Simulation summary

r²SCAN gives In2MoO3 (space group P-1) a formation energy per atom of -1.51 eV/atom.
r²SCAN predicts that Ba3GaN4Ti (space group C2/c) has a formation energy per atom of -1.03 eV/atom.
r²SCAN predicts that BaPd2S4 (space group P21/m) has a formation energy per atom of -1.01 eV/atom.
r²SCAN predicts that CrGe2V (space group P21) has a formation energy per atom of -0.11 eV/atom.
r2SCAN+rVV10 predicts that Ag3O4PdY (space group R3) has a formation energy per atom of -1.26 eV/atom.
r²SCAN gives Rb7LiGe6Si2 (space group Pa-3) a formation energy per atom of -0.27 eV/atom.
r2SCAN+rVV10 predicts that Au2SiTe5W (space group P-1) has a formation energy per atom of -0.03 eV/atom.
r²SCAN predicts that Cs2CuNbS4 (space group Imm2) has a formation energy per atom of -1.30 eV/atom.
r2SCAN+U predicts that Bi2MnNiO6 (space group R3) has a formation energy per atom of -1.50 eV/atom.
r2SCAN+U gives Be4CuO5 (space group Ama2) a formation energy per atom of -2.57 eV/atom.
r²SCAN gives Nb3Mn5Al2 (space group I4/m) a formation energy per atom of -0.16 eV/atom.
r2SCAN+rVV10 predicts that Ag2Hg2P4Sr3 (space group P-3m1) has a formation energy per atom of -0.71 eV/atom.